1. wurtzite MnO (P6$_{3}$mc, #186), (10$\bar{1}$0) surface plane: r2SCAN E$_{ad}$ (intact H$_{2}$, r2SCAN) -0.13 eV
2. (100)-oriented Nd6CuW2O13Cl5 surface (P-1): r2SCAN E$_{ad}$ (intact H$_{2}$, r2SCAN) -0.44 eV
3. layered perovskite MoSr$_{2}$O$_{4}$ (I4/mmm, #139), (001) surface plane: r2SCAN E$_{ad}$ (intact H$_{2}$, r2SCAN) -0.10 eV
4. Hg$_{7}$ZrMg$_{8}$ (Pmm2, #25), (114) surface plane: r2SCAN E$_{ad}$ (intact H$_{2}$, r2SCAN) -0.46 eV
5. NiBa$_{3}$O$_{4}$ (R$\bar{3}$c, #167), (0001) surface plane: r2SCAN E$_{ad}$ (intact H$_{2}$, r2SCAN) -0.10 eV
6. Bi$_{2}$Ir$_{3}$Fe$_{3}$V$_{4}$Ti$_{6}$ (I$\bar{4}$m2, #119), (001) surface plane: r2SCAN E$_{ad}$ (intact H$_{2}$, r2SCAN) -0.24 eV
7. Ir4Ge3Sb6Se3 (R-3), (02-21) surface: r2SCAN E$_{ad}$ (intact H$_{2}$, r2SCAN) -0.73 eV
8. Th$_{3}$LaCN$_{3}$ (Pm$\bar{3}$m, #221), (100) surface plane: r2SCAN E$_{ad}$ (intact H$_{2}$, r2SCAN) -0.10 eV
9. ZrBr$_{2}$ (P$\bar{1}$, #2), (100) surface plane: r2SCAN E$_{ad}$ (intact H$_{2}$, r2SCAN) -0.16 eV
10. HfNiLa$_{2}$O$_{6}$ (P2$_{1}$/c, #14), (010) surface plane: r2SCAN E$_{ad}$ (intact H$_{2}$, r2SCAN) -0.11 eV
11. KNb2O5 (Pnma), (001) surface: r2SCAN E$_{ad}$ (intact H$_{2}$, r2SCAN) -0.08 eV
12. Zn$_{3}$Cu$_{2}$Ni$_{2}$ (I4/mmm, #139), (107) surface plane: r2SCAN E$_{ad}$ (intact H$_{2}$, r2SCAN) -0.36 eV